First-principles data

Crystal, Case, Theory, Remark, "F 1s XPS peak shift on the binding-energy scale (zero at F bonded to Ta in gas-phase TaF₅, with its heavy neighbor 1.88 Å away) [eV]"
clean (100) surface of silicon with p(2×2) ordering of buckled dimers, "F atom (bonded to Ta, and to Si of the surface) of intact adsorbed TaF5, adsorbed at a surface density of 0.85 × 10¹⁴ per cm²", PBEsol ΔSCF on r2SCAN+rVV10 geometries, "not checked against measurements; partly dissociated, with a bond stretched by over 18%", -1.39